ordered In0.6Al0.4As0.2Sb0.8 [R3m, rhombohedral]
functional: PET-OMat-S (machine-learned potential)
frequency of the lowest Γ-point optical mode (negative values denote imaginary frequencies): 25.88 cm^-1